Within PET-MAD-S 1.6 (machine-learned potential), As substituting for Sb (site 5 of 6) in Ga5AlSb6 [Pm] (1 in 12) is found to have a substitution energy of -0.22 eV. Within rVV10, a substitutional Re impurity at the Zr site (Re_Zr) in 1T-zirconium ditelluride (sublattice concentration 1/9) is found to have a substitution energy of 3.88 eV. A substitutional Pd impurity at the Ni site (Pd_Ni) in Al4Co2CuNi [P4mm] (sublattice concentration 1/4) was studied in DFT (r2SCAN), where its substitution energy equals -0.23 eV. Within hybrid DFT (HSE06), a substitutional Bi impurity at the Ge site (Bi_Ge) (site 3 of 3) in Cu3Ge4PtSr2 [C222] (sublattice concentration 1/12) (remark: doubtful) is found to have a substitution energy of 0.14 eV.